First-principles data

Task: estimate the LDA+U result for BaCaIrZn6 (space group P3m1).
Answer: density of states within about 0.2 eV of the Fermi level 0.446 states/eV per atom

Q: What does r2SCAN meta-GGA give for CsCuTlBi (space group R3m)?
A: The density of states within about 0.2 eV of the Fermi level is 0.201 states/eV per atom and the mean Fermi velocity is 3.677 10⁵ m/s.

Q: What does DFT-LDA give for V5Se2 (space group I4/mmm) (sheared by +4.5% between the [100] and [001] axes)?
A: The density of states within about 0.2 eV of the Fermi level is 0.945 states/eV per atom.

Q: What does optB88-vdW give for Cs2CrBr6 (space group Fm-3m) (uniaxial strain ε = +1% along [110])?
A: The density of states within about 0.2 eV of the Fermi level is 1.229 states/eV per atom, the spin polarisation near the Fermi level is 60.74 %, the largest spin moment on one atom is 2.506 μB, the energy relative to the unstrained cell is 0.236 meV/atom and the uniaxial stress, positive in tension is 0.228 GPa.

Task: estimate the HSE06 hybrid DFT result for Cu2InBi (space group P4mm) (with the lattice vectors of Ni2InBi).
Answer: density of states within about 0.2 eV of the Fermi level 0.242 states/eV per atom and mean Fermi velocity 11.92 10⁵ m/s

Q: What does DFT-LDA give for SrPt4Sn (space group F-43m) (with the lattice vectors of SrAu4Sn)?
A: The density of states within about 0.2 eV of the Fermi level is 0.609 states/eV per atom.

Task: estimate the r2SCAN meta-GGA result for NiTlS (space group C2/m) (remark: doubtful: the average over energy may be far from the value at the Fermi level itself, and can even change the other way).
Answer: density of states within about 0.2 eV of the Fermi level 0.358 states/eV per atom

In experiments on Sr (Fm-3m), the shear modulus is 6.03 GPa. In experiments on Sr (fcc, Fm-3m), the Young's modulus is 16 GPa.
Task: estimate the PBEsol+D3(BJ) result for bcc Sr.
Answer: density of states within about 0.2 eV of the Fermi level 1.041 states/eV per atom, mean Fermi velocity 3.153 10⁵ m/s, shear modulus (Hill average) 8.28 GPa, Young's modulus (Hill average) 20.71 GPa, elastic constant C11 17.20 GPa and elastic constant C12 12.13 GPa

Q: What does DFT (PBEsol) give for Hf6CoSe2 (space group P-62m)?
A: The density of states within about 0.2 eV of the Fermi level is 0.523 states/eV per atom.

Task: estimate the DFT (PBEsol) result for Mo2IrAg2Pt3 (space group Pmm2) (uniaxial strain ε = -3% along [001]).
Answer: density of states within about 0.2 eV of the Fermi level 0.881 states/eV per atom, energy relative to the unstrained cell 11.64 meV/atom and uniaxial stress, positive in tension -8.626 GPa

Q: What does DFT (PBEsol) give for SrPt2Zn3 (space group P6/mmm)?
A: The density of states within about 0.2 eV of the Fermi level is 0.397 states/eV per atom.

Task: estimate the DFT (PBEsol) result for Fe3Al2 (space group Fdd2) (under biaxial strain of -2.4% in the (010) plane).
Answer: density of states within about 0.2 eV of the Fermi level 0.792 states/eV per atom, spin polarisation near the Fermi level -27.42 %, largest spin moment on one atom 1.960 μB and mean in-plane stress, positive in tension -7.620 GPa